When monoclinic La7 Nb24 O72 Sc1 [Cm, No. 8] is calculated with r2SCAN meta-GGA, the mean atomic volume is 14.0 Å³/atom.
When orthorhombic Cu1 Ga1 Mg1 [Amm2, No. 38] is calculated with r2SCAN meta-GGA, the net magnetization is 0.00 Bohr magnetons per atom.
When Eu2CdZn [P4/mmm] is calculated with r2SCAN+rVV10, the elongation ratio of the Wulff shape is 1, the flatness of the Wulff construction is 1.01, the weighted surface energy of the Wulff shape is 0.916 J/m^2, the 5 nm particle formation energy is -0.149 eV/atom and the degree of sphericity of the equilibrium crystal habit is 0.95.
When hexagonal Ge1 N3 Ti4 [P63/mmc, No. 194] is calculated with r2SCAN meta-GGA, the bulk modulus B is 225 GPa.
When CsGaS2-mC16 is calculated with an optimally tuned hybrid (PBE-based), the tuned short-range Hartree–Fock exchange fraction is 31.4 % and the spatial spread of the Wannier orbital on which the hybrid functional is tuned is 2.45 Å².
We ran r2SCAN meta-GGA on Ca5Ni2Sb [I4/mcm] (species: O2) and found that its energy released on O2 uptake is 13.29 eV per molecule and its first-step O2 uptake by mass is 1.8 %.
When the (20-1) surface of η2-CuAl [C2/m] is calculated with r2SCAN meta-GGA, the WF is 4.25 eV.
We ran r2SCAN+U on cubic O4 Ti1 V2 [Fd-3m, No. 227] and found that its modulus of elasticity in shear is 68 GPa and its modulus of elasticity in tension is 181 GPa.
When Cs4SrBr6 [R-3c] is calculated with r2SCAN+rVV10, the heat of formation is -2.16 eV/atom.
When orthorhombic La3 Ni4 Si4 [Immm, No. 71] is calculated with r2SCAN meta-GGA, the modulus of elasticity in shear is 42 GPa and the modulus of elasticity in tension is 113 GPa.
When the (110) surface of monoclinic Co24 Hf1 Ir7 Sc16 [C2/m, No. 12] is calculated with r2SCAN meta-GGA, the surface energy γ is 2.15 J/m^2.
We ran HSE06 hybrid DFT on La24GaAl7O48 [Cm] and found that its density is 5.84 g cm⁻³ and its energy above the convex hull of competing phases is 18 meV per atom.